Task: estimate the r2SCAN+rVV10 result for fcc Rh(100) with a rock-salt MgO(100) overlayer (remark: an idealized interface; this method failed its lab check).
Answer: inverse interface capacitance with frozen ions -1.7 m²/F and added equivalent oxide thickness with frozen ions -0.6 Å

Task: estimate the r2SCAN+rVV10 result for monolayer WS$_{2}$ with a monoclinic Nb$_{2}$O$_{5}$(100) overlayer (remark: an idealized interface; this method failed its lab check).
Answer: inverse interface capacitance with frozen ions 9.2 m²/F and added equivalent oxide thickness with frozen ions 3.2 Å

Task: estimate the r2SCAN+rVV10 result for cubic Ir(111) with a tetragonal HfO$_{2}$(101) overlayer (remark: an idealized interface; this method failed its lab check).
Answer: inverse interface capacitance with frozen ions -0.1 m²/F and added equivalent oxide thickness with frozen ions 0.0 Å

Q: What does r2SCAN+rVV10 give for δ-NbN(100) with a rhombohedral AlF$_{3}$(01$\bar{1}$2) overlayer (remark: an idealized interface; this method failed its lab check)?
A: The inverse interface capacitance with frozen ions is 2.0 m²/F and the added equivalent oxide thickness with frozen ions is 0.7 Å.

Task: estimate the r2SCAN+rVV10 result for bcc Ta(110) with a monoclinic Y$_{2}$SiO$_{5}$(20$\bar{1}$) overlayer (remark: an idealized interface; this method failed its lab check).
Answer: inverse interface capacitance with frozen ions -0.8 m²/F and added equivalent oxide thickness with frozen ions -0.3 Å

Q: What does r2SCAN+rVV10 give for orthorhombic SrRuO$_{3}$(010) with a cubic MgAl$_{2}$O$_{4}$(100) overlayer (remark: an idealized interface; this method failed its lab check)?
A: The inverse interface capacitance with frozen ions is 5.1 m²/F and the added equivalent oxide thickness with frozen ions is 1.8 Å.

Task: estimate the r2SCAN+rVV10 result for Ge(100) with an epitaxial SrTi$_{0.25}$Zr$_{0.75}$O$_{3}$ overlayer, with 6 added O atoms (remark: an idealized interface; not checked against measurements).
Answer: inverse interface capacitance with frozen ions 5.5 m²/F and added equivalent oxide thickness with frozen ions 1.9 Å

Q: What does r2SCAN+rVV10 give for hexagonal WN(0001) with a SiO$_{2}$(101) (P4$_{1}$2$_{1}$2) overlayer (remark: an idealized interface; this method failed its lab check)?
A: The inverse interface capacitance with frozen ions is -1.5 m²/F and the added equivalent oxide thickness with frozen ions is -0.5 Å.

Task: estimate the r2SCAN+rVV10 result for fcc Au(100) with an orthorhombic SrHfO$_{3}$(010) overlayer (remark: an idealized interface; this method failed its lab check).
Answer: inverse interface capacitance with frozen ions -0.9 m²/F and added equivalent oxide thickness with frozen ions -0.3 Å

Task: estimate the r2SCAN+rVV10 result for F-43m BN(110) on P42/mnm RuO2(100) (remark: an idealized interface; this method failed its lab check).
Answer: inverse interface capacitance with frozen ions -2.6 m²/F and added equivalent oxide thickness with frozen ions -0.9 Å

Q: What does r2SCAN+rVV10 give for bcc Mo(110) with a zircon-type ZrSiO$_{4}$(110) overlayer (remark: an idealized interface; this method failed its lab check)?
A: The inverse interface capacitance with frozen ions is -1.6 m²/F and the added equivalent oxide thickness with frozen ions is -0.5 Å.